HSE gives I_As in Al4AsSb3 (P-43m, #215) (chemically ordered alloy) (remark: spin-orbit coupling matters here, and is left out; a charge may not be stable) a transition level above valence band (+2/+1) of 1.16 eV, a transition level below conduction band (+2/+1) of 0.26 eV, a transition level above valence band (+1/0) of 1.25 eV and a transition level below conduction band (+1/0) of 0.18 eV.
r²SCAN gives the Zn_Ga–V_As complex in zincblende gallium monoarsenide (F-43m, #216) (μ_tot(q = 0) = 0 μB, μ_tot(q = -1) = 1 μB, q = 0 in a metastable atomic configuration) (remark: one charge is never the lowest (negative U); this method missed its lab check) a transition level above valence band (0/-1) of 0.81 eV and a transition level below conduction band (0/-1) of 0.14 eV.
HSE predicts that interstitial Co in InAl3As4 (P-43m) (an ordered alloy) (remark: a lower state may be missing; less sure for a partly filled d or f shell; a charge may not be stable; this method missed its lab check) has a transition level above valence band (+2/+1) of 0.14 eV and a transition level below conduction band (+2/+1) of 2.01 eV.
HSE06 on r2SCAN geometries predicts that an Sr atom inserted into amorphous AlN (cell average, taking the minimum-energy configuration from each cell) (remark: not checked against measurements; a learned potential made the glass; a charge between them is left out, as it didn't stay on the guest) has a transition level above valence band (+2/0) of 2.44 eV.
HISS gives the C_i–O_i complex in 4H-carborundum (total spin moment of 0 μB in the +2 charge state and 1 μB in the +1 charge state) (remark: this method missed its lab check) a transition level above valence band (+2/+1) of 1.31 eV and a transition level below conduction band (+2/+1) of 2.37 eV.
DD-RSH-CAM gives Pd_Si in alpha-quartz silicon(IV) oxide (remark: less sure for a partly filled d or f shell; the host's gap may be too wide) a transition level above valence band (-2/-4) of 9.74 eV and a transition level below conduction band (-2/-4) of 1.22 eV.
PBEsol on r2SCAN geometries gives an extra W atom in borosilicate glass with four B to 15 Si (cell average, taking the minimum-energy configuration from each cell) (remark: not checked against measurements; the glass is a bond-switching model) a transition level above valence band (+3/+2) of 0.38 eV, a transition level above valence band (+2/+1) of 0.74 eV and a transition level above valence band (+1/0) of 2.49 eV.
HSE predicts that As_O in inverse spinel dizinc stannate (P4122, #91) (Wyckoff site 8d, coordinated by 3 Zn and 1 Sn at an average distance of 2.04 Å) (remark: a lower state may be missing; a charge may not be stable; an unsure finite-size correction; the carriers may be the host's own; the host's gap may be too narrow; not checked against measurements) has a transition level above valence band (+7/+5) of 0.08 eV and a transition level below conduction band (+7/+5) of 3.23 eV.
DD-RSH-CAM gives Pt_i in tritantalum pentanitride (Ta3N5) (Cmcm, #63) (remark: a lower state may be missing; spin-orbit coupling matters here, and is left out; less sure for a partly filled d or f shell; this method missed its lab check) a transition level above valence band (+2/0) of 1.54 eV and a transition level below conduction band (+2/0) of 0.77 eV.
HSE gives the Mg_Ga–V_Ga complex in wurtzite gallium mononitride (total spin moment of 2 μB in the -2 charge state and 1 μB in the -3 charge state) (remark: the pair isn't bound at some charges) a transition level above valence band (-2/-3) of 2.18 eV and a transition level below conduction band (-2/-3) of 1.03 eV.
DD-r2SCAN gives the Bi_Ge–P_Ge complex in diamond-cubic germanium (total spin moment of 1 μB in the +1 charge state and 0 μB in the 0 charge state) (remark: one charge is never the lowest (negative U); it has rearranged away from the named sites) a transition level above valence band (+1/0) of 0.20 eV and a transition level below conduction band (+1/0) of 0.50 eV.
HSE gives Cr on W's site beside O on Se's site in free-standing monolayer 2H-WSe2 (remark: such values missed their lab check) a transition level above valence band (+1/0) of -0.19 eV, a transition level below conduction band (+1/0) of 2.27 eV and a transition level relative to the vacuum level (+1/0) of -5.66 eV.
DD-RSH-CAM gives Mo_i in cubic scandium sesquioxide (remark: a lower state may be missing; less sure for a partly filled d or f shell; an unsure finite-size correction; the host's gap may be too wide; this method missed its lab check) a transition level above valence band (+6/+5) of 1.36 eV and a transition level below conduction band (+6/+5) of 5.91 eV.
DD-RSH-CAM predicts that Pb_Al in Al3InP4 (P-43m, #215) (chemically ordered alloy) (remark: spin-orbit coupling matters here, and is left out; this method missed its lab check) has a transition level above valence band (+1/0) of 1.83 eV, a transition level below conduction band (+1/0) of 0.72 eV, a transition level above valence band (0/-1) of 2.24 eV and a transition level below conduction band (0/-1) of 0.31 eV.
r2SCAN with HSE06 band edges gives Ar_i in c-boron nitride (remark: the carriers may be the host's own; a lower state may be missing; an unsure finite-size correction; the host's gap may be too narrow) a transition level above valence band (+2/+1) of 2.53 eV and a transition level below conduction band (+2/+1) of 3.26 eV.
r2SCAN+rVV10 with HSE06 band edges predicts that Re_Ge in cristobalite-like germanium(IV) selenide (I-42d, #122) (remark: spin-orbit coupling matters here, and is left out; less sure for a partly filled d or f shell) has a transition level above valence band (+1/0) of 0.88 eV and a transition level below conduction band (+1/0) of 1.50 eV.
DD-RSH-CAM predicts that Hf on Zn's site in MgZnSe2 (P-4m2) (an ordered alloy) (remark: spin-orbit coupling matters here, and is left out; less sure for a partly filled d or f shell; a charge may not be stable) has a transition level above valence band (+1/0) of 3.39 eV, a transition level below conduction band (+1/0) of 0.36 eV, a transition level above valence band (0/-1) of 3.58 eV and a transition level below conduction band (0/-1) of 0.17 eV.
DD-r2SCAN gives the In_Si–Se_Si complex in c-elemental silicon (total spin moment of 0 μB in the +1 charge state and 1 μB in the 0 charge state) a transition level above valence band (+1/0) of 0.88 eV and a transition level below conduction band (+1/0) of 0.27 eV.
HSE gives Nb_Ge in Ge4SSe3 (P-1, #2) (at the 2i position of the ordered alloy, a site surrounded by 1 S and 2 Se atoms at 2.53 Å on average) (remark: less sure for a partly filled d or f shell) a transition level above valence band (+1/0) of 0.58 eV, a transition level below conduction band (+1/0) of 0.88 eV, a transition level above valence band (0/-1) of 1.26 eV and a transition level below conduction band (0/-1) of 0.21 eV.
HSE gives the B_C–V_C complex in cubic diamond (carbon) (total spin moment of 1 μB in the 0 charge state and 2 μB in the -1 charge state) a transition level above valence band (0/-1) of 1.84 eV and a transition level below conduction band (0/-1) of 3.45 eV.
HSE gives Rh on In's site in zinc-blende InP (F-43m) (net spin 2 μB at charge 0 and 3 μB at charge -1) (remark: the spin is unsure) a transition level above valence band (0/-1) of 0.79 eV and a transition level below conduction band (0/-1) of 0.56 eV. Experiment gives InP (F-43m) a defect level above the valence band of 0.73 eV (for Rh, single acceptor, substitutional on cation site, hole trap, approximate, deep level transient spectroscopy).
HSE predicts that Na on In's site in InAlP2 (P-4m2) has a transition level above valence band (-1/-2) of 0.85 eV and a transition level below conduction band (-1/-2) of 1.41 eV.
HSE predicts that C_Se in orthorhombic diantimony triselenide (Pnma, #62) (4c Wyckoff site, 3 Sb neighbors, mean distance 2.87 Å) has a transition level above valence band (+4/+2) of 0.47 eV, a transition level below conduction band (+4/+2) of 0.98 eV, a transition level above valence band (+2/-2) of 0.70 eV and a transition level below conduction band (+2/-2) of 0.74 eV.
r2SCAN with HSE06 band edges predicts that C_i in monoclinic gallium sesquioxide (remark: a lower state may be missing; the host's gap may be too narrow) has a transition level above valence band (0/-1) of 3.44 eV, a transition level below conduction band (0/-1) of 0.76 eV, a transition level above valence band (-1/-2) of 3.82 eV and a transition level below conduction band (-1/-2) of 0.37 eV.